HSE06 predicts that substitutional nitrogen (N_O) with additional hydrogen near the a-Al2O3/a-In3GaZn2O8 heterointerface (6.9 Å into the amorphous In3GaZn2O8 from interface 1) (remark: one site in one model; a metastable level; the glass itself may hold the carrier; includes a wider rearrangement of the stack; an unsure charge correction; its depth differs with its charge; this method missed its lab check) has a (+5/+4) charge transition level above the VBM of amorphous In3GaZn2O8 of 2.23 eV.

HISS predicts that gallium substituting for hafnium near the interface of amorphous HfO2 on amorphous In3GaZn2O8 (0.1 Å into the amorphous In3GaZn2O8 from interface 1, at a site bonded to 6 O) (remark: one site in one model; a metastable level in HSE06; involves a charge at which the stack's own anions bond to each other; the same calculation in HSE06 missed its lab check) has a (+1/0) charge transition level above the VBM of amorphous In3GaZn2O8 of 2.19 eV.